Simulation summary

With one-shot HSE06 on r²SCAN+rVV10 orbitals and geometries, we obtain for a free-standing (111) film of 4 cation layers cut from polar orthorhombic (Pca21) HfO2 (polar axis c, 1×2 cell, with 1 × (O²⁻ added on the positive face and O²⁻ taken off on the negative face) per 90 Å² cell) (remark: not checked against measurements; the k-mesh can miss a band edge) an electron affinity (from the bulk band edge, polarization's positive face) of 2.16 eV and an electron affinity (from the bulk band edge, polarization's negative face) of 1.80 eV.
With r²SCAN+rVV10, we obtain for a vacuum-separated ZrO2 (011) slab containing 6 cation planes and constructed from the non-centrosymmetric orthorhombic structure (space group Pca2_1) (polar axis c, with 1 × (OH⁻ added on the positive face and H⁺ added on the negative face) per 38 Å² cell) (remark: not checked against measurements; sensitive to the arrangement of H; the k-mesh can miss a band edge) an electron affinity (from the bulk band edge, polarization's positive face) of 2.84 eV and an electron affinity (from the bulk band edge, polarization's negative face) of 1.81 eV.
Calculations on an isolated slab with 5 metal-atom layers built from bulk P42/nmc Hf0.5Zr0.5O2 in the (101) orientation (indexed on a 3.6 × 3.6 × 5.2 Å cell, Hf and Zr in alternate planes, with 1 H2O taken up on each face per 45 Å² cell) with one-shot HSE06 on r²SCAN+rVV10 orbitals and geometries (remark: not checked against measurements; sensitive to the arrangement of H; the k-mesh can miss a band edge) yield an electron affinity (from the bulk band edge, face with the higher vacuum level) of 1.92 eV and an electron affinity (from the bulk band edge, face with the lower vacuum level) of 1.88 eV.